Computed values

According to ab initio molecular dynamics (r²SCAN, at a learned potential's melting point), hexagonal intermetallic CaCuBi [No. 194] has a V<sub>solid</sub> at the calculated melting point T<sub>m</sub> (ab initio MD) of 26.55 Å³ per atom.